DFT results

monoclinic ZrTi4N (#15) | r2SCAN | mean Zr Bader volume 24.2 Å3 | mean Ti Bader volume 15.0 Å3 | mean N Bader volume 11.6 Å3